Q: What does LC-ωPBE give for Rb2VF4 in I4/mmm?
A: The Hill shear modulus is 21.68 GPa, the aggregate Young's modulus Y (VRH) is 55.58 GPa, the maximum local spin moment is 2.446 μ_B, the polycrystalline Poisson's ratio ν (Hill average) is 0.282, the longitudinal sound velocity v_l (polycrystalline) is 4.211 km s⁻¹ and the polycrystalline shear wave velocity is 2.321 km s⁻¹.

Q: What does MACE-MPA-0 (machine-learned potential) give for As3GeSbSiZn2 in P1?
A: The Hill shear modulus is 27.19 GPa, the aggregate Young's modulus Y (VRH) is 71.27 GPa, the highest Gamma-point phonon wavenumber of the calculated cell is 342.1 cm^-1, the enthalpy of mixing ΔH_mix from the I-4 end members Zn2GeSiAs4 and Zn2GeSiSb4 is 12.21 meV atom⁻¹, the polycrystalline Poisson's ratio ν (Hill average) is 0.311 and the longitudinal sound velocity v_l (polycrystalline) is 4.471 km s⁻¹.

Task: estimate the SevenNet-0+D3(BJ) (machine-learned potential) result for HgSe2Te2Zn3 in P3m1.
Answer: Hill shear modulus 12.27 GPa, aggregate Young's modulus Y (VRH) 34.11 GPa, elastic stiffness coefficient c11 65.55 GPa, elastic stiffness coefficient c12 43.84 GPa, elastic stiffness coefficient c13 39.97 GPa and elastic stiffness coefficient c33 86.57 GPa

Q: What does PET-OMat-S (machine-learned potential) give for Li2BeSiTe4 in I-4?
A: The Hill shear modulus is 14.96 GPa, the aggregate Young's modulus Y (VRH) is 38.56 GPa, the elastic stiffness coefficient c11 is 45.54 GPa, the elastic stiffness coefficient c12 is 18.16 GPa, the elastic stiffness coefficient c13 is 26.17 GPa and the elastic stiffness coefficient c33 is 42.41 GPa.

Task: estimate the Stillinger-Weber (force field) result for ordered HgS0.4Te0.6 in Imm2.
Answer: Hill shear modulus 16.88 GPa, aggregate Young's modulus Y (VRH) 45.55 GPa, polycrystalline Poisson's ratio ν (Hill average) 0.350, longitudinal sound velocity v_l (polycrystalline) 3.012 km s⁻¹, polycrystalline shear wave velocity 1.448 km s⁻¹ and Debye characteristic temperature from elastic data 156.1 K

Task: estimate the PBEsol result for CdPb5Se6 in C2/m.
Answer: Hill shear modulus 25.67 GPa, aggregate Young's modulus Y (VRH) 66.57 GPa, highest Gamma-point phonon wavenumber of the calculated cell 148.6 cm^-1, enthalpy of mixing ΔH_mix from the Fm-3m end members PbSe and CdSe 9.21 meV atom⁻¹, polycrystalline Poisson's ratio ν (Hill average) 0.296 and longitudinal sound velocity v_l (polycrystalline) 3.292 km s⁻¹

Task: estimate the MACE-MPA-0 (machine-learned potential) result for AlMg2Zr2 in I4/mmm.
Answer: Hill shear modulus 37.78 GPa, aggregate Young's modulus Y (VRH) 95.29 GPa, elastic stiffness coefficient c11 123.0 GPa, elastic stiffness coefficient c12 40.50 GPa, elastic stiffness coefficient c13 50.56 GPa and elastic stiffness coefficient c33 78.60 GPa

Q: What does PET-MAD-S 1.6 (machine-learned potential) give for C3Mo2NTi2 in Cmmm?
A: The Hill shear modulus is 134.6 GPa, the aggregate Young's modulus Y (VRH) is 346.1 GPa, the polycrystalline Poisson's ratio ν (Hill average) is 0.285, the longitudinal sound velocity v_l (polycrystalline) is 8.078 km s⁻¹, the polycrystalline shear wave velocity is 4.427 km s⁻¹ and the Debye characteristic temperature from elastic data is 677.5 K.

Task: estimate the r²SCAN result for chalcopyrite CuGaSe2 in I-42d (at a pressure of 1 GPa).
Answer: Hill shear modulus 32.58 GPa, aggregate Young's modulus Y (VRH) 85.33 GPa, elastic stiffness coefficient c11 101.4 GPa, elastic stiffness coefficient c12 60.34 GPa and elastic stiffness coefficient c13 61.54 GPa

Task: estimate the PET-OMAD-S (machine-learned potential) result for AgCu6In in P-6m2.
Answer: Hill shear modulus 35.94 GPa, aggregate Young's modulus Y (VRH) 98.75 GPa, elastic stiffness coefficient c11 172.6 GPa, elastic stiffness coefficient c12 118.8 GPa, elastic stiffness coefficient c13 93.95 GPa and elastic stiffness coefficient c33 218.7 GPa

Task: estimate the MACE-MPA-0 (machine-learned potential) result for AgCuGe2La2 in P-6m2.
Answer: Hill shear modulus 33.34 GPa, aggregate Young's modulus Y (VRH) 85.09 GPa, elastic stiffness coefficient c11 136.3 GPa, elastic stiffness coefficient c12 46.79 GPa, elastic stiffness coefficient c13 46.42 GPa and elastic stiffness coefficient c33 62.63 GPa

Q: What does PET-OMat-S (machine-learned potential) give for AsAuSn in R3m?
A: The Hill shear modulus is 17.07 GPa, the aggregate Young's modulus Y (VRH) is 44.71 GPa, the elastic stiffness coefficient c11 is 49.19 GPa, the elastic stiffness coefficient c12 is 14.05 GPa, the elastic stiffness coefficient c13 is 27.96 GPa and the elastic stiffness coefficient c33 is 182.7 GPa.

Q: What does PET-OMat-S+D3(BJ) (machine-learned potential) give for Cd2MgSe8Zn5 in P3m1?
A: The Hill shear modulus is 20.42 GPa, the aggregate Young's modulus Y (VRH) is 54.68 GPa, the elastic stiffness coefficient c11 is 83.43 GPa, the elastic stiffness coefficient c12 is 44.27 GPa, the elastic stiffness coefficient c13 is 37.23 GPa and the elastic stiffness coefficient c33 is 104.8 GPa.

Task: estimate the r²SCAN result for BIn4PSb4 in R3m.
Answer: Hill shear modulus 24.74 GPa, aggregate Young's modulus Y (VRH) 63.98 GPa, elastic stiffness coefficient c11 80.79 GPa, elastic stiffness coefficient c12 35.42 GPa, elastic stiffness coefficient c13 30.50 GPa and elastic stiffness coefficient c33 112.4 GPa

Task: estimate the PET-OMat-S (machine-learned potential) result for B2FeO6Y in R-3 (remark: not the ground state).
Answer: Hill shear modulus 66.37 GPa, aggregate Young's modulus Y (VRH) 173.3 GPa, elastic stiffness coefficient c11 293.5 GPa, elastic stiffness coefficient c12 116.9 GPa, elastic stiffness coefficient c13 95.63 GPa and elastic stiffness coefficient c33 181.7 GPa

Q: What does MACE-MPA-0 (machine-learned potential) give for Co2SnZr2 in Cmmm?
A: The Hill shear modulus is 48.27 GPa, the aggregate Young's modulus Y (VRH) is 126.0 GPa, the polycrystalline Poisson's ratio ν (Hill average) is 0.305, the longitudinal sound velocity v_l (polycrystalline) is 4.684 km s⁻¹, the polycrystalline shear wave velocity is 2.481 km s⁻¹ and the Debye characteristic temperature from elastic data is 316.5 K.